{"compound": "Laves phase KBi2", "system": "crystal structure from r2SCAN", "method": "PBEsol + Boltzmann transport with a constant mean free path", "remark": "the same calculation in r2SCAN missed its lab check; without dispersion, so weakly bound layers or chains may lie too far apart", "low-field Hall coefficient R_0 at T = 295 K [×10⁻¹⁰ m³/C]": -0.727}
{"compound": "Pt-In compound PtIn2", "space_group": "Fm-3m, No. 225", "system": "crystal structure from r2SCAN", "method": "PBEsol + Boltzmann transport with a constant relaxation time", "remark": "the same calculation in r2SCAN missed its lab check on Hall coefficients for a constant mean free path", "low-field Hall coefficient R_0 at T = 295 K [×10⁻¹⁰ m³/C]": 1.38}
{"compound": "V3B4 (vanadium boride)", "space_group": "Immm, No. 71", "system": "r2SCAN-relaxed structure, a < b < c", "method": "r²SCAN + Boltzmann transport with a constant mean free path", "remark": "this method missed its lab check", "ordinary R_H at 295 K (H ∥ a, low-field limit, negative if electron-like) [×10⁻¹⁰ m³/C]": -2.24, "ordinary R_H at 295 K (H ∥ b, low-field limit, negative if electron-like) [×10⁻¹⁰ m³/C]": -0.600, "weak-field ordinary Hall constant at 295 K for a c-axis field (positive if hole-like) [×10⁻¹⁰ m³/C]": -1.43, "orientationally averaged weak-field ordinary Hall coefficient at 295 K [×10⁻¹⁰ m³/C]": -1.42}
{"compound": "MgHg2", "space_group": "I4/mmm", "system": "r2SCAN structure", "method": "r²SCAN + Boltzmann transport with a constant mean free path", "remark": "this method missed its lab check; a component's sign depends on the scattering that is assumed; the bands' parts of the mean Hall coefficient nearly cancel, so unequal scattering could change even its sign", "ordinary R_H at 295 K (H ∥ a, low-field limit, negative if electron-like) [×10⁻¹⁰ m³/C]": 0.925, "weak-field ordinary Hall constant at 295 K for a c-axis field (positive if hole-like) [×10⁻¹⁰ m³/C]": -2.10, "orientationally averaged weak-field ordinary Hall coefficient at 295 K [×10⁻¹⁰ m³/C]": -0.082}
{"compound": "LaIrSi3 (lanthanum iridium silicide)", "space_group": "I4mm, No. 107", "system": "crystal structure from r2SCAN", "method": "r²SCAN + Boltzmann transport with a constant relaxation time", "remark": "this method missed its lab check on Hall coefficients for a constant mean free path", "ordinary R_H at 295 K (H ∥ a, low-field limit, negative if electron-like) [×10⁻¹⁰ m³/C]": 1.26, "weak-field ordinary Hall constant at 295 K for a c-axis field (positive if hole-like) [×10⁻¹⁰ m³/C]": 3.23, "orientationally averaged weak-field ordinary Hall coefficient at 295 K [×10⁻¹⁰ m³/C]": 1.92}
{"compound": "HfI3 (hafnium iodide)", "space_group": "P63/mcm, No. 193", "system": "crystal structure from r2SCAN", "method": "HSE06 + Boltzmann transport with a constant mean free path", "remark": "the same calculation in r2SCAN missed its lab check; without dispersion, so weakly bound layers or chains may lie too far apart; this method found a gap on its coarse mesh, which may be false; so anisotropic that a polycrystal's value can lie far from the mean; numerically unsure, as it hardly conducts in one direction", "ordinary R_H at 295 K (H ∥ a, low-field limit, negative if electron-like) [×10⁻¹⁰ m³/C]": -6.83, "weak-field ordinary Hall constant at 295 K for a c-axis field (positive if hole-like) [×10⁻¹⁰ m³/C]": -3270, "orientationally averaged weak-field ordinary Hall coefficient at 295 K [×10⁻¹⁰ m³/C]": -1100}
{"compound": "ScRuSi", "space_group": "Pnma", "system": "r2SCAN structure, axes b < a < c", "method": "PBEsol + Boltzmann transport with a constant mean free path", "remark": "the same calculation in r2SCAN missed its lab check; so anisotropic that a polycrystal's value can lie far from the mean", "ordinary R_H at 295 K (H ∥ a, low-field limit, negative if electron-like) [×10⁻¹⁰ m³/C]": 3.30, "ordinary R_H at 295 K (H ∥ b, low-field limit, negative if electron-like) [×10⁻¹⁰ m³/C]": 3.72, "weak-field ordinary Hall constant at 295 K for a c-axis field (positive if hole-like) [×10⁻¹⁰ m³/C]": 4.75, "orientationally averaged weak-field ordinary Hall coefficient at 295 K [×10⁻¹⁰ m³/C]": 3.92}
{"compound": "antiperovskite Sc3InC", "system": "crystal structure from r2SCAN", "method": "PBEsol + Boltzmann transport with a constant mean free path", "remark": "the same calculation in r2SCAN missed its lab check; its Fermi surface is small, so slight doping could change this greatly", "low-field Hall coefficient R_0 at T = 295 K [×10⁻¹⁰ m³/C]": -133}
{"compound": "Ag5Pb2O6", "space_group": "P-31m", "system": "r2SCAN structure", "method": "PBEsol + Boltzmann transport with a constant relaxation time", "remark": "the same calculation in r2SCAN missed its lab check on Hall coefficients for a constant mean free path", "ordinary R_H at 295 K (H ∥ a, low-field limit, negative if electron-like) [×10⁻¹⁰ m³/C]": -5.17, "weak-field ordinary Hall constant at 295 K for a c-axis field (positive if hole-like) [×10⁻¹⁰ m³/C]": -13.0, "orientationally averaged weak-field ordinary Hall coefficient at 295 K [×10⁻¹⁰ m³/C]": -7.78}
{"compound": "C15 HfNi2", "system": "crystal structure from r2SCAN", "method": "HSE06 + Boltzmann transport with a constant mean free path", "remark": "the same calculation in r2SCAN missed its lab check; the mean Hall coefficient's sign depends on the scattering that is assumed", "low-field Hall coefficient R_0 at T = 295 K [×10⁻¹⁰ m³/C]": 3.79}
{"compound": "CaNiGe2 (calcium nickel germanide)", "space_group": "Cmcm, No. 63", "system": "geometry optimized at the r²SCAN level, axis convention c < a < b", "method": "r²SCAN + Boltzmann transport with a constant mean free path", "remark": "this method missed its lab check; a component's sign depends on the scattering that is assumed", "ordinary R_H at 295 K (H ∥ a, low-field limit, negative if electron-like) [×10⁻¹⁰ m³/C]": 2.59, "ordinary R_H at 295 K (H ∥ b, low-field limit, negative if electron-like) [×10⁻¹⁰ m³/C]": -0.779, "weak-field ordinary Hall constant at 295 K for a c-axis field (positive if hole-like) [×10⁻¹⁰ m³/C]": 1.99, "orientationally averaged weak-field ordinary Hall coefficient at 295 K [×10⁻¹⁰ m³/C]": 1.27}
{"compound": "CsCl-type CaPd", "space_group": "Pm-3m, No. 221", "method": "r²SCAN + Boltzmann transport with electron-phonon scattering", "remark": "this method missed its lab check on Hall coefficients for a constant mean free path", "low-field Hall coefficient R_0 at T = 295 K [×10⁻¹⁰ m³/C]": -2.89, "phonon-limited Hall mobility μ_H at 295 K [cm²/(V s)]": 41}
{"compound": "Lu3Ir2Ge3 (lutetium iridium germanide)", "space_group": "Cmcm, No. 63", "system": "r2SCAN-relaxed structure, a < b < c", "method": "r²SCAN with spin–orbit coupling + Boltzmann transport with a constant mean free path", "remark": "the same calculation in r2SCAN missed its lab check; the mean Hall coefficient's sign depends on the scattering that is assumed; so anisotropic that a polycrystal's value can lie far from the mean", "ordinary R_H at 295 K (H ∥ a, low-field limit, negative if electron-like) [×10⁻¹⁰ m³/C]": -7.33, "ordinary R_H at 295 K (H ∥ b, low-field limit, negative if electron-like) [×10⁻¹⁰ m³/C]": 2.94, "weak-field ordinary Hall constant at 295 K for a c-axis field (positive if hole-like) [×10⁻¹⁰ m³/C]": 2.32, "orientationally averaged weak-field ordinary Hall coefficient at 295 K [×10⁻¹⁰ m³/C]": -0.691}
{"compound": "LuNiGe", "space_group": "Pnma", "system": "r2SCAN structure, axes b < a < c", "method": "HSE06 + Boltzmann transport with a constant relaxation time", "remark": "the same calculation in r2SCAN missed its lab check on Hall coefficients for a constant mean free path; so anisotropic that a polycrystal's value can lie far from the mean", "ordinary R_H at 295 K (H ∥ a, low-field limit, negative if electron-like) [×10⁻¹⁰ m³/C]": 5.67, "ordinary R_H at 295 K (H ∥ b, low-field limit, negative if electron-like) [×10⁻¹⁰ m³/C]": 0.532, "weak-field ordinary Hall constant at 295 K for a c-axis field (positive if hole-like) [×10⁻¹⁰ m³/C]": 2.72, "orientationally averaged weak-field ordinary Hall coefficient at 295 K [×10⁻¹⁰ m³/C]": 2.98}
{"compound": "α-Nb2C", "space_group": "Pnma, No. 62", "system": "r2SCAN-optimized geometry with lattice parameters b < c < a", "method": "HSE06 + Boltzmann transport with a constant relaxation time", "remark": "the same calculation in r2SCAN missed its lab check on Hall coefficients for a constant mean free path", "ordinary R_H at 295 K (H ∥ a, low-field limit, negative if electron-like) [×10⁻¹⁰ m³/C]": -11.0, "ordinary R_H at 295 K (H ∥ b, low-field limit, negative if electron-like) [×10⁻¹⁰ m³/C]": -48.9, "weak-field ordinary Hall constant at 295 K for a c-axis field (positive if hole-like) [×10⁻¹⁰ m³/C]": -18.8, "orientationally averaged weak-field ordinary Hall coefficient at 295 K [×10⁻¹⁰ m³/C]": -26.2}
{"compound": "SrAg2Si2", "space_group": "I4/mmm", "system": "r2SCAN structure", "method": "HSE06 + Boltzmann transport with a constant relaxation time", "remark": "the same calculation in r2SCAN missed its lab check on Hall coefficients for a constant mean free path; a component's sign depends on the scattering that is assumed", "ordinary R_H at 295 K (H ∥ a, low-field limit, negative if electron-like) [×10⁻¹⁰ m³/C]": -1.00, "weak-field ordinary Hall constant at 295 K for a c-axis field (positive if hole-like) [×10⁻¹⁰ m³/C]": -0.305, "orientationally averaged weak-field ordinary Hall coefficient at 295 K [×10⁻¹⁰ m³/C]": -0.769}
{"compound": "KNb4O6 (potassium niobium oxide)", "space_group": "P4/mmm, No. 123", "system": "crystal structure from r2SCAN", "method": "r²SCAN with spin–orbit coupling + Boltzmann transport with a constant mean free path", "remark": "the same calculation in r2SCAN missed its lab check", "ordinary R_H at 295 K (H ∥ a, low-field limit, negative if electron-like) [×10⁻¹⁰ m³/C]": 1.65, "weak-field ordinary Hall constant at 295 K for a c-axis field (positive if hole-like) [×10⁻¹⁰ m³/C]": 2.37, "orientationally averaged weak-field ordinary Hall coefficient at 295 K [×10⁻¹⁰ m³/C]": 1.89}
{"compound": "ScPtGe (scandium platinum germanide)", "space_group": "Pnma, No. 62", "system": "r2SCAN-optimized geometry with lattice parameters b < a < c", "method": "r²SCAN with spin–orbit coupling + Boltzmann transport with a constant mean free path", "remark": "the same calculation in r2SCAN missed its lab check; so anisotropic that a polycrystal's value can lie far from the mean", "ordinary R_H at 295 K (H ∥ a, low-field limit, negative if electron-like) [×10⁻¹⁰ m³/C]": 3.19, "ordinary R_H at 295 K (H ∥ b, low-field limit, negative if electron-like) [×10⁻¹⁰ m³/C]": 2.78, "weak-field ordinary Hall constant at 295 K for a c-axis field (positive if hole-like) [×10⁻¹⁰ m³/C]": 1.50, "orientationally averaged weak-field ordinary Hall coefficient at 295 K [×10⁻¹⁰ m³/C]": 2.49}
{"compound": "YNi2Ge2", "space_group": "I4/mmm", "system": "r2SCAN structure", "method": "LAK + Boltzmann transport with a constant mean free path", "remark": "the same calculation in r2SCAN missed its lab check", "ordinary R_H at 295 K (H ∥ a, low-field limit, negative if electron-like) [×10⁻¹⁰ m³/C]": 0.933, "weak-field ordinary Hall constant at 295 K for a c-axis field (positive if hole-like) [×10⁻¹⁰ m³/C]": -0.876, "orientationally averaged weak-field ordinary Hall coefficient at 295 K [×10⁻¹⁰ m³/C]": 0.330}
{"compound": "LuPt2Si2 (lutetium platinum silicide)", "space_group": "I4/mmm, No. 139", "system": "crystal structure from r2SCAN", "method": "LAK + Boltzmann transport with a constant mean free path", "remark": "the same calculation in r2SCAN missed its lab check; a component's sign depends on the scattering that is assumed", "ordinary R_H at 295 K (H ∥ a, low-field limit, negative if electron-like) [×10⁻¹⁰ m³/C]": 1.99, "weak-field ordinary Hall constant at 295 K for a c-axis field (positive if hole-like) [×10⁻¹⁰ m³/C]": 0.313, "orientationally averaged weak-field ordinary Hall coefficient at 295 K [×10⁻¹⁰ m³/C]": 1.43}
{"compound": "Ta5Ge3B", "space_group": "P63/mcm, No. 193", "system": "crystal structure from r2SCAN", "method": "LAK + Boltzmann transport with a constant relaxation time", "remark": "the same calculation in r2SCAN missed its lab check on Hall coefficients for a constant mean free path; a component's sign depends on the scattering that is assumed", "ordinary R_H at 295 K (H ∥ a, low-field limit, negative if electron-like) [×10⁻¹⁰ m³/C]": -6.64, "weak-field ordinary Hall constant at 295 K for a c-axis field (positive if hole-like) [×10⁻¹⁰ m³/C]": -2.61, "orientationally averaged weak-field ordinary Hall coefficient at 295 K [×10⁻¹⁰ m³/C]": -5.30}
{"compound": "LuNi2Si2 (lutetium nickel silicide)", "space_group": "I4/mmm, No. 139", "system": "crystal structure from r2SCAN", "method": "HSE06 + Boltzmann transport with a constant mean free path", "remark": "the same calculation in r2SCAN missed its lab check", "ordinary R_H at 295 K (H ∥ a, low-field limit, negative if electron-like) [×10⁻¹⁰ m³/C]": 0.581, "weak-field ordinary Hall constant at 295 K for a c-axis field (positive if hole-like) [×10⁻¹⁰ m³/C]": -0.591, "orientationally averaged weak-field ordinary Hall coefficient at 295 K [×10⁻¹⁰ m³/C]": 0.190}
{"compound": "Ta-Pd compound TaPd2", "space_group": "Immm, No. 71", "system": "r2SCAN-relaxed structure, a < b < c", "method": "HSE06 + Boltzmann transport with a constant relaxation time", "remark": "the same calculation in r2SCAN missed its lab check on Hall coefficients for a constant mean free path; the mean Hall coefficient's sign depends on the scattering that is assumed; so anisotropic that a polycrystal's value can lie far from the mean", "ordinary R_H at 295 K (H ∥ a, low-field limit, negative if electron-like) [×10⁻¹⁰ m³/C]": 0.529, "ordinary R_H at 295 K (H ∥ b, low-field limit, negative if electron-like) [×10⁻¹⁰ m³/C]": -1.03, "weak-field ordinary Hall constant at 295 K for a c-axis field (positive if hole-like) [×10⁻¹⁰ m³/C]": 0.766, "orientationally averaged weak-field ordinary Hall coefficient at 295 K [×10⁻¹⁰ m³/C]": 0.090}
{"compound": "Ta4AlC3 MAX phase", "system": "crystal structure from r2SCAN", "method": "PBEsol + Boltzmann transport with a constant mean free path", "remark": "the same calculation in r2SCAN missed its lab check", "ordinary R_H at 295 K (H ∥ a, low-field limit, negative if electron-like) [×10⁻¹⁰ m³/C]": -9.94, "weak-field ordinary Hall constant at 295 K for a c-axis field (positive if hole-like) [×10⁻¹⁰ m³/C]": 0.040, "orientationally averaged weak-field ordinary Hall coefficient at 295 K [×10⁻¹⁰ m³/C]": -6.61}